Q: What does r2SCAN+rVV10 give for La$_6$Sb$_3$Te$_2$Se (C2/m, monoclinic)?
A: The maximum ρλ over the transport axes is 28.7 ×10⁻¹⁶ Ω m².